At the r²SCAN+U level, RbCuAl(PO₄)₂ (P2₁/c, no. 14) shows an electrons per atom (filled shells, Rb 4p) of 6.0, a band centre from the valence band top (filled shells, Rb 4p) of -8.36 eV, an electrons per atom (filled shells, Cu 3d) of 9.2, a band centre from the valence band top (filled shells, Cu 3d) of -3.07 eV, an electrons per atom (filled shells, Al 3p) of 0.7 and a band centre from the valence band top (filled shells, Al 3p) of -5.42 eV.